First-principles data

HSEsol predicts that TlGa3Al4I16 (space group P2) has a magnetization M of 0.0 μ_B/atom. r2SCAN predicts that La₃ScAlS₇ (space group P6₃, #173) (remark: the magnetic order is undecided) has a magnetization M of 0.0 μ_B/atom.